trigonal KCsTeF6 (P312); PBEsol+D3; mean atomic volume 22.7 Å³/atom